Simulation summary

When SiB$_4$O$_8$ (#95) is calculated with r²SCAN, the electronic contribution to the dielectric constant from r2SCAN is 1.92.
When V$_2$Mo$_3$O$_{14}$ (#143) is calculated with r²SCAN, the electronic contribution to the dielectric constant from r2SCAN is 5.07.
When rosiaite-type PbSb$_2$O$_6$ is calculated with r²SCAN, the electronic contribution to the dielectric constant from r2SCAN is 4.10.
We ran r²SCAN on Cs4TeI2 (Cmmm) and found that its electronic contribution to the dielectric constant from r2SCAN is 2.71.
We ran r²SCAN on K$_2$SnSi$_3$O$_9$·H$_2$O (#19) and found that its electronic contribution to the dielectric constant from r2SCAN is 2.49.
When Be3AlPSe3 (Pmc21) is calculated with r²SCAN, the electronic contribution to the dielectric constant from r2SCAN is 6.06.
When GaSCl (#198) is calculated with r²SCAN, the electronic contribution to the dielectric constant from r2SCAN is 3.62.
When Bi$_4$As$_4$O$_{11}$S (#2) is calculated with r²SCAN, the electronic contribution to the dielectric constant from r2SCAN is 6.03.
When BeGaAsTe (#31) is calculated with r²SCAN, the electronic contribution to the dielectric constant from r2SCAN is 8.85.
When RbTaVO5F (Cc) is calculated with r²SCAN, the electronic contribution to the dielectric constant from r2SCAN is 4.14.
When RbBiF$_4$ (#40) is calculated with r²SCAN, the electronic contribution to the dielectric constant from r2SCAN is 2.36.
When ZrTiO4 (Pc) is calculated with r²SCAN, the electronic contribution to the dielectric constant from r2SCAN is 5.56.
We ran r²SCAN on BeTi$_4$O$_9$ (#15) and found that its electronic contribution to the dielectric constant from r2SCAN is 5.96.
We ran r²SCAN on AlVO$_4$ (#63) and found that its electronic contribution to the dielectric constant from r2SCAN is 3.85.
When AlC2P (I-42d) is calculated with r²SCAN, the electronic contribution to the dielectric constant from r2SCAN is 6.96.
We ran r²SCAN on Tl$_5$IBr$_8$ (#82) and found that its electronic contribution to the dielectric constant from r2SCAN is 5.41.